Computed values

compound, system, theory, remark, result
O-deficient site (V_O) with added S close to the a-Al2O3/a-InGa3Zn2O8 interface, 0.7 Å into the a-Al2O3 from interface 1, HISS, one site in one model; the glass itself may hold the carrier; includes a wider rearrangement of the stack; an unsure charge correction; its depth differs with its charge; the same calculation in HSE06 missed its lab check, Fermi level above the amorphous InGa3Zn2O8 VBM at which charge states +2 and 0 have equal formation energy 3.43 eV
W on Ga's site with added H near the interface of amorphous HfO2 on amorphous InGa3Zn2O8, 1.5 Å into the amorphous InGa3Zn2O8 from interface 1, HISS, one site in one model; the glass itself may hold the carrier; includes a wider rearrangement of the stack; the same calculation in HSE06 missed its lab check, Fermi level above the amorphous InGa3Zn2O8 VBM at which charge states +4 and +3 have equal formation energy 3.61 eV